First-principles data

Compound	Case	Functional	Remark	Result
the gas-phase reaction YCp2(NEt2) → YCp2 + NEt2	-	a collision-limit estimate on PBE0-D3(BJ)	not checked against measurements	log10(k∞,max/s⁻¹) at 200 °C -16.7; log10(k∞,max/s⁻¹) at 300 °C -10.3; log10(k∞,max/s⁻¹) at 400 °C -5.8
gas-phase reaction [LiEt]2 → 2 LiEt	-	a collision-limit estimate on CCSD(T)//PBE0-D3(BJ)	not checked against measurements	log10(k∞,max/s⁻¹) at 200 °C -3.0; log10(k∞,max/s⁻¹) at 300 °C 0.8; log10(k∞,max/s⁻¹) at 400 °C 3.4
gas-phase reaction GaMeCl2 → GaMeCl + Cl	-	a collision-limit estimate on CCSD(T)//PBE0-D3(BJ)	not checked against measurements	log10(k∞,max/s⁻¹) at 200 °C -30.2; log10(k∞,max/s⁻¹) at 300 °C -22.0; log10(k∞,max/s⁻¹) at 400 °C -16.2
the gas-phase reaction Sb(SMe)3 → Sb(SMe)2 + SMe	-	a collision-limit estimate on CCSD(T)//PBE0-D3(BJ)	not checked against measurements	log10(k∞,max/s⁻¹) at 200 °C -7.6; log10(k∞,max/s⁻¹) at 300 °C -3.1; log10(k∞,max/s⁻¹) at 400 °C 0.2
gas-phase reaction Al(NMe2)2(OH) → Al(NMe2)(OH) + NMe2	-	a collision-limit estimate on r²SCAN-D4//PBE0-D3(BJ)	not checked against measurements	log10(k∞,max/s⁻¹) at 200 °C -18.4; log10(k∞,max/s⁻¹) at 300 °C -11.8; log10(k∞,max/s⁻¹) at 400 °C -7.2
the gas-phase reaction [Be(OEt)2]2 → 2 Be(OEt)2	-	a collision-limit estimate on CCSD(T)//PBE0-D3(BJ)	not checked against measurements	log10(k∞,max/s⁻¹) at 200 °C -5.8; log10(k∞,max/s⁻¹) at 300 °C -1.1; log10(k∞,max/s⁻¹) at 400 °C 2.1
gas-phase reaction NCl → N + Cl	-	a collision-limit estimate on CCSD(T)//PBE0-D3(BJ)	not checked against measurements	log10(k∞,max/s⁻¹) at 200 °C -12.7; log10(k∞,max/s⁻¹) at 300 °C -7.9; log10(k∞,max/s⁻¹) at 400 °C -4.4
the gas-phase reaction GeMe3(NHMe) → GeMe3 + NHMe	-	a collision-limit estimate on r²SCAN-D4//PBE0-D3(BJ)	not checked against measurements	log10(k∞,max/s⁻¹) at 200 °C -15.7; log10(k∞,max/s⁻¹) at 300 °C -9.7; log10(k∞,max/s⁻¹) at 400 °C -5.5
the gas-phase reaction Ti(NEtMe)(OMe)3 → Ti(OMe)3 + NEtMe	-	a collision-limit estimate on ωB97M(2)//PBE0-D3(BJ)	not checked against measurements	log10(k∞,max/s⁻¹) at 200 °C -11.2; log10(k∞,max/s⁻¹) at 300 °C -5.5; log10(k∞,max/s⁻¹) at 400 °C -1.5
gas-phase reaction Pt(iPr-amd)2 → Pt(iPr-amd) + iPr-amd	iPr-amd: N,N'-diisopropylacetamidinato	a collision-limit estimate on r²SCAN-D4//PBE0-D3(BJ)	not checked against measurements	log10(k∞,max/s⁻¹) at 200 °C -24.8; log10(k∞,max/s⁻¹) at 300 °C -16.6; log10(k∞,max/s⁻¹) at 400 °C -10.8
gas-phase reaction Hf(NMe2)3(NEtMe) → Hf(NMe2)2(NEtMe) + NMe2	-	a collision-limit estimate on ωB97M(2)//PBE0-D3(BJ)	not checked against measurements	log10(k∞,max/s⁻¹) at 200 °C -24.1; log10(k∞,max/s⁻¹) at 300 °C -16.4; log10(k∞,max/s⁻¹) at 400 °C -11.0
gas-phase reaction Ni(CO)3(CNMe) → Ni(CO)2(CNMe) + CO	CNMe: methyl isocyanide	a collision-limit estimate on PBE0-D3(BJ)	not checked against measurements	log10(k∞,max/s⁻¹) at 200 °C 6.1; log10(k∞,max/s⁻¹) at 300 °C 8.2; log10(k∞,max/s⁻¹) at 400 °C 9.7
the gas-phase reaction Ge(OH)3 → Ge(OH)2 + OH	-	a collision-limit estimate on ωB97M-V//PBE0-D3(BJ)	not checked against measurements	log10(k∞,max/s⁻¹) at 200 °C -4.8; log10(k∞,max/s⁻¹) at 300 °C -1.1; log10(k∞,max/s⁻¹) at 400 °C 1.5
gas-phase reaction HfI(OMe)3 → Hf(OMe)3 + I	-	a collision-limit estimate on ωB97M-V//PBE0-D3(BJ)	not checked against measurements	log10(k∞,max/s⁻¹) at 200 °C -21.7; log10(k∞,max/s⁻¹) at 300 °C -14.6; log10(k∞,max/s⁻¹) at 400 °C -9.7
gas-phase reaction IrCp(CO)2 → IrCp(CO) + CO	-	a collision-limit estimate on CCSD(T)//PBE0-D3(BJ)	not checked against measurements; a ground state's spin is unsure	log10(k∞,max/s⁻¹) at 200 °C -12.7; log10(k∞,max/s⁻¹) at 300 °C -7.2; log10(k∞,max/s⁻¹) at 400 °C -3.4
gas-phase reaction Ga(iPrCp) → Ga + iPrCp	-	a collision-limit estimate on ωB97M-V//PBE0-D3(BJ)	not checked against measurements	log10(k∞,max/s⁻¹) at 200 °C -20.5; log10(k∞,max/s⁻¹) at 300 °C -13.9; log10(k∞,max/s⁻¹) at 400 °C -9.3
the gas-phase reaction [CuCl]2 → 2 CuCl	-	a collision-limit estimate on r²SCAN-D4//PBE0-D3(BJ)	not checked against measurements	log10(k∞,max/s⁻¹) at 200 °C -8.3; log10(k∞,max/s⁻¹) at 300 °C -3.9; log10(k∞,max/s⁻¹) at 400 °C -0.9
gas-phase reaction VCl3(NHtBu) → VCl3 + NHtBu	-	a collision-limit estimate on ωB97M-V//PBE0-D3(BJ)	not checked against measurements; unsure, as CCSD(T) disagrees	log10(k∞,max/s⁻¹) at 200 °C -9.5; log10(k∞,max/s⁻¹) at 300 °C -4.4; log10(k∞,max/s⁻¹) at 400 °C -0.8
gas-phase reaction ZrCl3(dmp) → ZrCl3 + dmp	dmp: 3-dimethylaminopropyl	a collision-limit estimate on ωB97M(2)//PBE0-D3(BJ)	not checked against measurements	log10(k∞,max/s⁻¹) at 200 °C -20.3; log10(k∞,max/s⁻¹) at 300 °C -13.1; log10(k∞,max/s⁻¹) at 400 °C -8.1
gas-phase reaction B(NMe2)2(OH) → B(NMe2)(OH) + NMe2	-	a collision-limit estimate on ωB97M-V//PBE0-D3(BJ)	not checked against measurements	log10(k∞,max/s⁻¹) at 200 °C -31.1; log10(k∞,max/s⁻¹) at 300 °C -22.2; log10(k∞,max/s⁻¹) at 400 °C -15.9
gas-phase reaction Sb(SiMe3)Cl2 → SbCl2 + SiMe3	-	a collision-limit estimate on r²SCAN-D4//PBE0-D3(BJ)	not checked against measurements	log10(k∞,max/s⁻¹) at 200 °C -6.2; log10(k∞,max/s⁻¹) at 300 °C -1.7; log10(k∞,max/s⁻¹) at 400 °C 1.3
gas-phase reaction ZnMe(NMe2) → ZnMe + NMe2	-	a collision-limit estimate on r²SCAN-D4//PBE0-D3(BJ)	not checked against measurements	log10(k∞,max/s⁻¹) at 200 °C -11.2; log10(k∞,max/s⁻¹) at 300 °C -6.0; log10(k∞,max/s⁻¹) at 400 °C -2.4
gas-phase reaction RhCl3 → RhCl2 + Cl	-	a collision-limit estimate on CCSD(T)//PBE0-D3(BJ)	not checked against measurements; a ground state's spin is unsure; the program warned about an electronic state	log10(k∞,max/s⁻¹) at 200 °C -10.8; log10(k∞,max/s⁻¹) at 300 °C -6.1; log10(k∞,max/s⁻¹) at 400 °C -2.8
gas-phase reaction SiMe3(NC4H8) → SiMe3 + NC4H8	NC4H8: pyrrolidino	a collision-limit estimate on PBE0-D3(BJ)	not checked against measurements	log10(k∞,max/s⁻¹) at 200 °C -21.1; log10(k∞,max/s⁻¹) at 300 °C -14.0; log10(k∞,max/s⁻¹) at 400 °C -9.0
gas-phase reaction HfBr(OMe)3 → HfBr(OMe)2 + OMe	-	a collision-limit estimate on ωB97M-V//PBE0-D3(BJ)	not checked against measurements	log10(k∞,max/s⁻¹) at 200 °C -34.6; log10(k∞,max/s⁻¹) at 300 °C -25.1; log10(k∞,max/s⁻¹) at 400 °C -18.4
the gas-phase reaction [InEt]2 → 2 InEt	-	a collision-limit estimate on ωB97M-V//PBE0-D3(BJ)	not checked against measurements; at the collision or kT/h limit	log10(k∞,max/s⁻¹) at 200 °C 13.0; log10(k∞,max/s⁻¹) at 300 °C 13.1
gas-phase reaction AlBr3(py) → AlBr3 + pyridine	py: pyridine	a collision-limit estimate on ωB97M-V//PBE0-D3(BJ)	not checked against measurements	log10(k∞,max/s⁻¹) at 200 °C 0.0; log10(k∞,max/s⁻¹) at 300 °C 3.3; log10(k∞,max/s⁻¹) at 400 °C 5.5
gas-phase reaction [NiBr2]2 → 2 NiBr2	-	a collision-limit estimate on ωB97M-V//PBE0-D3(BJ)	not checked against measurements; spin-contaminated; a ground state's spin is unsure	log10(k∞,max/s⁻¹) at 200 °C 3.0; log10(k∞,max/s⁻¹) at 300 °C 5.4; log10(k∞,max/s⁻¹) at 400 °C 7.2
the gas-phase reaction Rh(tfac)3 → Rh(tfac)2 + tfac	tfac: trifluoroacetylacetonato	a collision-limit estimate on ωB97M(2)//PBE0-D3(BJ)	not checked against measurements	log10(k∞,max/s⁻¹) at 200 °C -12.9; log10(k∞,max/s⁻¹) at 300 °C -6.8; log10(k∞,max/s⁻¹) at 400 °C -2.5
gas-phase reaction Te(OH)2 → Te(OH) + OH	-	a collision-limit estimate on PBE0-D3(BJ)	not checked against measurements	log10(k∞,max/s⁻¹) at 200 °C -12.8; log10(k∞,max/s⁻¹) at 300 °C -7.5; log10(k∞,max/s⁻¹) at 400 °C -3.8
gas-phase reaction InEt2(hmds) → InEt2 + hmds	hmds: bis(trimethylsilyl)amido	a collision-limit estimate on r²SCAN-D4//PBE0-D3(BJ)	not checked against measurements	log10(k∞,max/s⁻¹) at 200 °C -14.7; log10(k∞,max/s⁻¹) at 300 °C -8.4; log10(k∞,max/s⁻¹) at 400 °C -3.9
gas-phase reaction Ni(C2H4)(CO)3 → Ni(CO)3 + C2H4	-	a collision-limit estimate on CCSD(T)//PBE0-D3(BJ)	not checked against measurements	log10(k∞,max/s⁻¹) at 200 °C 8.2; log10(k∞,max/s⁻¹) at 300 °C 9.8; log10(k∞,max/s⁻¹) at 400 °C 11.0